Computed values

O on C's site with added H near the interface of SiO2 on 4H-SiC(11-20) (2.5 Å into the 4H-SiC from interface 1) was studied in HSE06 hybrid DFT (remark: one site in one model; shallow levels aren't counted), where its most stable defect charge state at the valence-band edge of 4H-SiC equals 1 e and its stable charge state at the CBM of 4H-SiC equals -1 e.